## gas-phase formation of NbBrF<sub>4</sub> and BBr<sub>2</sub>F from NbF<sub>5</sub> and BBr<sub>3</sub> via ligand exchange
ωB97X-D3(BJ) results
length of the new niobium–bromine bond in the first reaction product: 2.40 angstrom
first-product Mayer bond order for the newly created Nb–Br bond: 1.13
q<sub>Hirshfeld</sub>(Nb) in product 1: 1.02 e
r_B–F (new bond in product 2): 1.31 angstrom
Mayer bond index for the B-F bond formed in the second product: 1.29
q(B) (Hirshfeld, second product): 0.20 e